Ba₂LuInO₅ (Cm, #8); r2SCAN; mixing enthalpy with respect to C2/m Ba₂Lu₂O₅ and C2/m Ba₂In₂O₅: 0.315 meV/atom